Calculated properties

When the (021) surface of Bi₆N₈O₃₂TcTh (space group Cm, no. 8) is calculated with r²SCAN+rVV10, the surface energy is 0.11 J/m2.

We ran r²SCAN on the (11-1) surface of Sr2MgTeO6 (space group C2/m) and found that its surface energy is 1.47 J/m2.

When the (001) surface of copper bismuth oxide (space group P1̄, no. 2) is calculated with r²SCAN+U+rVV10, the surface energy is 0.42 J/m2.

When the (10-12) surface of Hf5Sn3 (space group P63/mcm) is calculated with r²SCAN, the surface energy is 1.60 J/m2.

When the (102) surface of defect chalcopyrite mercury thiogallate is calculated with r²SCAN+rVV10, the surface energy is 0.66 J/m2.

We ran r²SCAN+rVV10 on the (116) surface of Li₇BiS₂ (lithium bismuth sulfide) (space group I4/mmm, no. 139) and found that its surface energy is 0.54 J/m2.

When the (0001) surface of Hf2N3H2 (space group P63/mmc) is calculated with r²SCAN+D4, the surface energy is 0.21 J/m2.

When the (101) surface of zinc silicate (space group I4̄2d, no. 122) is calculated with r²SCAN, the surface energy is 1.15 J/m2.

We ran r²SCAN on the (014) surface of lakargiite (calcium zirconate) and found that its surface energy is 1.44 J/m2.

We ran r²SCAN+D4 on the (100) surface of SbSeBr (space group P21/m) and found that its surface energy is 0.16 J/m2.

We ran r²SCAN on the (011̄2) surface of CuLaSi₂SrZn (space group P3m1, no. 156) and found that its surface energy is 0.96 J/m2.

When the (101) surface of HfGe (hafnium germanide) (space group Cmcm, no. 63) is calculated with r²SCAN+rVV10, the surface energy is 1.36 J/m2.